Simulation summary

Mo interstitial in a-Na2Si2O5, charge state q = +3, lowest-energy site per supercell, averaged over supercells; r2SCAN (remark: a learned potential made the glass); q_Bader(Mo): 1.93 e; total spin magnetic moment: 3 μ_B